First-principles data

| Compound | System | Functional | Remark | Reaction barrier measured from the adsorbed initial state [eV] | Barrier height relative to the separated reactants [eV] | Reverse activation energy relative to the adsorbed products [eV] |
|---|---|---|---|---|---|---|
| (0001) face of beta-Si3N4 carrying 6.0 OH and 6.0 NH groups per square nanometer | etch step (*N)SiF3 + HF(g) → *NH + SiF4(g) (HF breaking the last Si-N back bond; once the site has reacted with 2 HF), simulation cell of 1.50 nm² | HSE06-D3(BJ)//r2SCAN+rVV10 with a CCSD(T) cluster correction | r2SCAN+rVV10 missed its lab check on barriers; a higher saddle may lie on the way; the reference surface relaxed to a lower form; the surface is metastable, as it has a lower form | 1.18 | 0.57 | 1.57 |